Simulation summary

LaScTaNbO8 in C2 by LDA => average distance between Nb and its 4 nearest neighbours 1.891 Å, average distance between Ta and its 4 nearest neighbours 1.904 Å
Ge2 Nb4 Si1 Sn3 in Imm2, #44 by PBEsol => average distance between Nb and its 4 nearest neighbours 2.573 Å